RPBE//rev-vdW-DF2 gives *CH₃OH → *CH₂OH + *H on CO*-precovered Ru(0001), 5.9 CO* nm⁻² (slab area 1.02 × 10⁻¹⁴ cm² per cell) (remark: not checked against measurements) a reaction energy with each species adsorbed separately of 0.33 eV.

HSE06-D3(BJ)//r²SCAN+rVV10 predicts that the reaction Si2H5* + H* → SiH2* + SiH4(g) (elimination from an adsorbed fragment; the group's SiH3 leaves with the other site's H, and its Si atom bonds to that site) at neighbouring atoms of two dimers in one row (Ge-Si2H5 and Ge-H) on otherwise hydrogen-covered germanium (001)-(2×1) surface (slab model with a 2.56 nm² lateral cell) (remark: not checked against measurements) has an energy of reaction to the separated products of 1.19 eV, an energy change of reaction up to the adsorbed products of 0.91 eV and a desorption energy of the gaseous product of 0.28 eV.

RPBE//r²SCAN+rVV10 gives the etch step *RuCl + *Cl → RuCl2(g) (the Ru is an adatom, and takes Cl from the terrace) on RuAl(110) with 1.0 Cl per nm² on its terrace (1.00 nm² cell) (remark: not checked against measurements; its electronic state is in doubt; r2SCAN+rVV10's magnetism here may be an artefact) a ΔE to the adsorbed final state, prior to desorption of 0.39 eV.

r²SCAN+rVV10//rev-vdW-DF2 gives HCOOH* → HCOO* + H* on Rh(211) precovered with 1.7 hfac nm⁻² (1.78 nm² cell, hfac: hexafluoroacetylacetonate) (remark: not checked against measurements; the layer has a lower arrangement that the search missed; the search may have missed a lower arrangement of the layer; the slab's lower magnetic state isn't used) a reaction energy with each species adsorbed separately of -0.75 eV.